Computed values

| crystal | method | ΔE relative to the ZB phase [meV/atom] |
|---|---|---|
| rock-salt MgSe | MACE-MPA-0+D3(BJ) (machine-learned potential) | -76.43 |